With PBEsol ΔSCF on r2SCAN+rVV10 geometries, we obtain for a surface Hf atom (bonded to 6 O, and to F of the adsorbate; 1.5 Å below the adsorbate-free surface's top heavy atom) beside reacted MoF6 (split into F5MoO (with O from the slab, on Hf) and F (on Hf)) on hydroxylated (001) surface of monoclinic HfO2 with 7.6 bridging OH groups per nm² (surface coverage 0.95 nm⁻²) (remark: its lab check passed, but had no case like this; its calibration, in a metal, may not carry over; other products may be lower; less sure for a transition metal in a compound) a binding energy E_b of the hafnium 4f7/2 level with respect to the vacuum level of the surface without adsorbates (calibrated to one measured line) of 21.53 eV.